Computed values

Within DFT-PBEsol, Sn2SeS in P4/mmm, #123 is found to have a density of 5.784 g/cm³, a mean distance to the nearest neighbour of 2.922 Å, a lattice constant a of 4.137 Å, a lattice constant c of 5.844 Å and a mean distance from the Sn site to its 6 nearest neighbours of 2.924 Å.